Simulation summary

Measurements on Pd (Fm-3m) find a = 3.88 Å and a density of 12.02 g/cm³ (cubic, 293 K). When Pd is calculated with DFT-PBE, the unit-cell parameter a is 3.946 Å, the crystal density is 11.51 g/cm3, the average distance from each atom to its closest neighbor is 2.790 Å and the shortest interatomic contact is 2.790 Å.
We ran DFT-PBE on the (110) surface of GdScSi2 [Amm2] (8.4 Å film) and found that its surface energy γ is 1.10 J/m².
We ran DFT-r2SCAN on the Ag$_{2}$Cl$_{5}$Na$_{3}$ (010) surface [Immm, no. 71] (thickness t = 11.0 Å) and found that its CBM depth below vacuum is 2.77 eV.
When a two-dimensional structure of monoclinic aluminum chloride [C2/m, no. 12] (3 layers thick) is calculated with DFT-HSE06, the calculated band gap is 6.69 eV.
We ran DFT-PBEsol on a (101) thin film of SiTa$_{2}$ (ca. 10 Å thick) and found that its D(E) averaged from about 0.2 eV below to about 0.2 eV above E$_{F}$ is 0.834 states/eV per atom.
When LiMoNaO$_{6}$Ti [R3, no. 146] is calculated with DFT-PBEsol, the enthalpy of formation is -2.42 eV per atom.
When the BiPb (001) surface [Fm$\bar{3}$m, no. 225] (thickness t = 6.4 Å) is calculated with DFT (LDA) (remark: doubtful), the D(E) averaged from about 0.2 eV below to about 0.2 eV above E$_{F}$ is 0.622 states/eV per atom.
We ran DFT-PBE on the ordered In$_{0.25}$Ga$_{0.25}$Al$_{0.5}$N (11$\bar{2}$0) surface [P3m1, no. 156] (thickness t = 8.1 Å) and found that its average distance from each atom to its closest neighbor is 1.905 Å, its separation of the film's two opposite outermost atomic planes is 7.153 Å and its shortest interatomic contact is 1.780 Å.
We ran DFT-PBEsol on a neutral oxygen interstitial defect in C$_{2}$N$_{3}$Ti$_{5}$ [R$\bar{3}$m, no. 166] (periodic cell with 40 atoms) and found that its D(E) averaged from about 0.4 eV below to about 0.4 eV above E$_{F}$ is 0.321 states/eV per atom.
We ran PBE+D3(BJ) on a two-dimensional (2D) nanosheet of claudetite (As$_{2}$O$_{3}$) [P2$_{1}$/c, no. 14] (number of layers: 1) and found that its enthalpy of formation is -1.14 eV per atom.
We ran DFT-PBE on Mg substituting for Ga in Cu2InGaO4 [P-3m1] (1 in 4) and found that its unit-cell parameter a is 3.206 Å, its unit-cell edge length c is 11.63 Å, its average nearest-neighbor distance at the 6-coordinate dopant site is 2.153 Å and its relative variation of the volume per atom is 0.636 %.
We ran DFT-PBEsol on VMoWNbO8 [Pmmm] (remark: doubtful) and found that its mean atomic volume is 10.8 Å³/atom.
Experimentally, O3RuSr (orthorhombic perovskite, Pnma) has a saturation moment per atom of 0.28 μB. We ran DFT (LDA) on O$_{3}$RuSr [I4/mcm, no. 140] and found that its magnetization M is 0.26 μB per atom.
We ran DFT (LDA) on the Al$_{4}$TaTi (010) surface [Amm2, no. 38] (thickness t = 7.7 Å) and found that its D(E) averaged from about 0.2 eV below to about 0.2 eV above E$_{F}$ is 0.502 states/eV per atom.
We ran DFT-PBEsol on a neutral strontium vacancy in Au$_{2}$O$_{4}$Sr [I4$_{1}$/a, no. 88] (periodic cell with 28 atoms) and found that its average displacement of first-nearest-neighbor atoms away from the defect site is 0.101 Å and its maximum host-atom displacement is 0.115 Å.
When TiVSi4 [P21/m] is calculated with DFT-PBEsol (remark: doubtful: it includes the strain energy of another functional's geometry), the enthalpy of formation is -0.52 eV per atom.